Simulation summary

Compound & Space group & Case & Theory & Result \\
\hline
Al3P2As & P-3m1 & +3% biaxial strain in the (0001) plane & r2SCAN & strain normal to the (0001) plane -2.166 % \\
CNTiZr & R3m, rhombohedral & - & r2SCAN & density of states within about 0.2 eV of the Fermi level 0.295 states/eV per atom; mean Fermi velocity 6.825 10⁵ m/s \\
MoRe$_{3}$ & Pmm2, orthorhombic & - & PBEsol & lattice constant a 2.759 Å; lattice constant b 4.487 Å; lattice constant c 4.777 Å; density 18.38 g/cm³; mean distance to the nearest neighbour 2.749 Å; shortest distance from Mo to another atom 2.750 Å \\
CN$_{4}$Nb$_{3}$V$_{2}$ & Amm2, orthorhombic & +3% equibiaxial strain in (010) & PBEsol & volume 10.3 Å³ per atom \\